Crystal, Space group, System, Theory, Result
PdH2I4, P-1, -, HSE06, theoretical energy band gap 1.70 eV
Pd2GdSi2, I4/mmm, 155Gd Mössbauer spectrum, r2SCAN, Gd Mössbauer isomer shift with respect to a source in SmPd3 0.57 mm/s; quadrupole coupling eQV_zz at the Gd site 0.05 mm/s; principal EFG component Vzz at the Gd site 0.118 ×10²¹ V/m²; Gd quadrupolar asymmetry parameter ηQ 0.84